Computed values

PBEsol on r2SCAN geometries run on VN in P6̄m2, No. 187, substitutional Ag on the vanadium site (remark: not checked against measurements) finished: Ag impurity formation energy, referenced to bulk Ag and bulk V = 6.82 eV
r2SCAN+rVV10 run on polar Pca2₁ ZrO₂ containing Zn on 3.12% of cation sites together with compensating O-site vacancies on 1.56% of O sites, (001) film at +2% biaxial strain, one quasi-random Zr31ZnO63 cell, uniform polarization reversal with the polar and spacer layers swapping roles finished: V‡ per cation site = 35.02 Å³, computed energy gap (at the transition state) = 3.9 eV
PBEsol ΔSCF on r2SCAN+rVV10 geometries run on α-cristobalite SiO2(101) with 4.9 single silanols per nm², O atom (in CHFeO2; bonded to C and Fe; accepting an H bond from O; one of 2 alike) of the adsorbed product of the step O-Fe(C5H5)* + HCOOH → O-Fe(O2CH)* + CpH (earlier: FeCp2 binds at O-H and loses Cp as CpH), coverage 0.61 per nm² (remark: not checked against measurements; the product may have lower forms; less sure, as electrons probably drifted into a level that the hole pulls down) finished: EB(O 1s) − EB(O 1s, O bonded to C in HCOOH gas) = -0.86 eV
r2SCAN+rVV10 run on one Zr atom on free-standing pristine monolayer 1T-PtS2, at the transition state for passing through finished: perpendicular distance from the mid-plane of the sheet = 1.38 Å